DFT results

ScCu5In7 (Imm2) / r2SCAN meta-GGA / volume: 18 Å³/atom
BaRhZn2In (P4/mmm, #123) / r2SCAN meta-GGA / volume: 25 Å³/atom
Y12GaAl7 (I4/mcm, #140) / r2SCAN meta-GGA / volume: 26 Å³/atom
NaCr(SeO4)2 (C2/m, #12) / r2SCAN meta-GGA / volume: 13 Å³/atom
TlMnSn2Cl8 (P-1, #2) / r2SCAN+U+rVV10 / volume: 27 Å³/atom
YCo4As2 (P42/mnm, #136) / r2SCAN meta-GGA / volume: 14 Å³/atom
CsMnRu2O8 (P-1) / r2SCAN meta-GGA / volume: 17 Å³/atom
ErYCBr2 (P3m1, #156) / r2SCAN+rVV10 / volume: 23 Å³/atom